Simulation summary

- Ru on Hf's site in free-standing monolayer 1T-HfS2: dielectric-dependent range-separated hybrid r2SCAN most stable charge with Fermi level in mid gap -1 e, highest stable charge 1 e, lowest stable charge -2 e